Simulation summary

Q: What does PBEsol give for h-ZrRuP (P-62m) (remark: doubtful: the average over energy may be far from the value at the Fermi level itself, and can even change the other way)?
A: The density of states within about 0.2 eV of the Fermi energy is 0.634 states/eV per atom.

Q: What does r²SCAN give for PtCuNi (P3m1)?
A: The density of states within about 0.2 eV of the Fermi energy is 0.781 states/eV per atom, the spin polarization P close to the Fermi level is -49.84 % and the maximum atom-resolved spin moment is 1.024 μ_B.

Task: estimate the BEEF-vdW result for PdSe (P6₃/mmc).
Answer: density of states within about 0.2 eV of the Fermi energy 0.527 states/eV per atom, Fermi velocity averaged over the Fermi surface 4.307 10⁵ m/s, G_VRH 8.94 GPa, Young's modulus E in the Hill approximation 26.04 GPa, single-crystal elastic constant C11 109.5 GPa and single-crystal elastic constant C12 103.7 GPa

Task: estimate the HISS result for IrCo5Ag2 (Amm2) (+1% uniaxial strain along [001], other dimensions held).
Answer: density of states within about 0.2 eV of the Fermi energy 0.314 states/eV per atom, spin polarization P close to the Fermi level -40.40 % and maximum atom-resolved spin moment 2.104 μ_B

Q: What does HSEsol give for LuZrSi₂ (Amm2) (in the unit cell of YLuSi₂) (remark: doubtful: differences from other cells or methods may come from unequal k-meshes, smearings or other settings)?
A: The density of states within about 0.2 eV of the Fermi energy is 0.360 states/eV per atom.

Task: estimate the BEEF-vdW result for AlCo (Pnma) (in the unit cell of TiCo).
Answer: density of states within about 0.2 eV of the Fermi energy 1.065 states/eV per atom

Task: estimate the r2SCAN+rVV10 result for Mn₅Fe (Cm) (+1.6% equibiaxial strain in (100)).
Answer: density of states within about 0.2 eV of the Fermi energy 1.210 states/eV per atom

Q: What does r²SCAN give for Co₄Mn₃Fe (Im-3m)?
A: The density of states within about 0.2 eV of the Fermi energy is 0.651 states/eV per atom, the spin polarization P close to the Fermi level is 65.28 %, the G_VRH is 118.5 GPa, the Young's modulus E in the Hill approximation is 298.5 GPa, the single-crystal elastic constant C11 is 326.3 GPa and the single-crystal elastic constant C12 is 146.9 GPa.

Task: estimate the optB88-vdW result for TiW₂Al₅ (P4/mmm) (uniaxial strain ∥ [110]: -0.5%).
Answer: density of states within about 0.2 eV of the Fermi energy 0.611 states/eV per atom

Q: What does PBEsol give for Ti5WIr4 (P4/mmm)?
A: The density of states within about 0.2 eV of the Fermi energy is 0.956 states/eV per atom.

Q: What does PBEsol give for V₂Fe₂PtNi₃ (I4mm) (in the unit cell of Mn₂Fe₂PtNi₃)?
A: The density of states within about 0.2 eV of the Fermi energy is 0.797 states/eV per atom, the spin polarization P close to the Fermi level is 0.10 %, the G_VRH is 116.4 GPa, the Young's modulus E in the Hill approximation is 303.4 GPa, the single-crystal elastic constant C11 is 325.7 GPa and the single-crystal elastic constant C12 is 224.3 GPa.

Task: estimate the WC result for ScGaGe (Cmcm).
Answer: density of states within about 0.2 eV of the Fermi energy 0.368 states/eV per atom

Q: What does PBEsol give for Ca₂Au₃P (R-3m) (in the unit cell of Ca₂Rh₃P)?
A: The density of states within about 0.2 eV of the Fermi energy is 0.344 states/eV per atom.

Task: estimate the r²SCAN result for MoCo₄Al₅ (P4/mmm) (remark: doubtful: the cells may be in different spin or electronic states, so their differences needn't come from the stated change).
Answer: density of states within about 0.2 eV of the Fermi energy 0.558 states/eV per atom

Q: What does PBEsol give for Co₂Cu₅Al (R-3m) (uniaxial strain ∥ [0001]: +0.75%)?
A: The density of states within about 0.2 eV of the Fermi energy is 0.628 states/eV per atom, the spin polarization P close to the Fermi level is -44.59 %, the maximum atom-resolved spin moment is 1.582 μ_B, the strain energy per atom is 0.499 meV per atom and the tension-positive uniaxial stress is 1.914 GPa.

Q: What does PBEsol give for Ti₂MnIr₂PdMg₂ (P-4m2)?
A: The density of states within about 0.2 eV of the Fermi energy is 0.616 states/eV per atom, the spin polarization P close to the Fermi level is -57.89 % and the maximum atom-resolved spin moment is 1.502 μ_B.

Q: What does optPBE-vdW give for Ni₇Pd₂ (P-31m)?
A: The density of states within about 0.2 eV of the Fermi energy is 1.671 states/eV per atom, the spin polarization P close to the Fermi level is -79.34 % and the maximum atom-resolved spin moment is 0.683 μ_B.

Q: What does r²SCAN give for SnGe₄ (R-3m)?
A: The density of states within about 0.2 eV of the Fermi energy is 0.095 states/eV per atom.

Q: What does r²SCAN give for Tl4MoS4 (P-43m)?
A: The density of states within about 0.2 eV of the Fermi energy is 0.100 states/eV per atom and the spin polarization P close to the Fermi level is 52.31 %.

Task: estimate the PBEsol result for Mo₂Cr₂C₃ (C2/m) (uniaxial strain ∥ [010]: -1.5%).
Answer: density of states within about 0.2 eV of the Fermi energy 0.642 states/eV per atom, strain energy per atom 2.713 meV per atom and tension-positive uniaxial stress -5.667 GPa

Q: What does PBEsol give for NbV₂C₂ (R-3m) (in the unit cell of HfV₂C₂)?
A: The density of states within about 0.2 eV of the Fermi energy is 0.573 states/eV per atom.

Q: What does WC give for Y2Ag (P-62m)?
A: The density of states within about 0.2 eV of the Fermi energy is 0.809 states/eV per atom.

Task: estimate the PBEsol+SOC result for Nb₄Mo₃Co₂ (P-3m1).
Answer: density of states within about 0.2 eV of the Fermi energy 1.033 states/eV per atom, maximum atom-resolved spin moment 1.075 μ_B and largest magnitude of the atomic orbital moment μL 0.063 μ_B

Task: estimate the r²SCAN result for Cu3Pd3In2SnSb (Pm) (+0.5% biaxial strain in the (001) plane).
Answer: density of states within about 0.2 eV of the Fermi energy 0.270 states/eV per atom and half-trace of the in-plane stress tensor (compression negative) 0.900 GPa

Q: What does LAK give for Bi₂Se₃ (R-3m) (pressurized to 2 GPa)?
A: The density of states within about 0.2 eV of the Fermi energy is 0.139 states/eV per atom.

Task: estimate the AM05 result for Ti₃Ru (Fm-3m) (pressurized to 5 GPa).
Answer: density of states within about 0.2 eV of the Fermi energy 1.703 states/eV per atom, Fermi velocity averaged over the Fermi surface 3.226 10⁵ m/s and maximum atom-resolved spin moment 0.001 μ_B

Q: What does PBEsol give for TiFe4Zn (F-43m) (remark: doubtful)?
A: The density of states within about 0.2 eV of the Fermi energy is 0.639 states/eV per atom, the spin polarization P close to the Fermi level is 10.96 % and the maximum atom-resolved spin moment is 1.589 μ_B.

Task: estimate the LDA result for Zr2CoSb (P21/m).
Answer: density of states within about 0.2 eV of the Fermi energy 0.812 states/eV per atom

Task: estimate the rMS-RPBEl result for Cu₆MgGe (P4/mmm).
Answer: density of states within about 0.2 eV of the Fermi energy 0.322 states/eV per atom

Q: What does r2SCAN+SOC give for Zr4MoIr3 (I4/mmm)?
A: The density of states within about 0.2 eV of the Fermi energy is 0.417 states/eV per atom.

Q: What does PBEsol give for Cr₂Mn₃Al (P4/mmm) (+1.5% equibiaxial strain in (100))?
A: The density of states within about 0.2 eV of the Fermi energy is 0.698 states/eV per atom, the strain energy per atom is 7.212 meV per atom and the half-trace of the in-plane stress tensor (compression negative) is 6.985 GPa.

Q: What does HSE12 give for URhIn (P-62m)?
A: The density of states within about 0.2 eV of the Fermi energy is 0.538 states/eV per atom, the spin polarization P close to the Fermi level is 2.66 % and the maximum atom-resolved spin moment is 2.072 μ_B.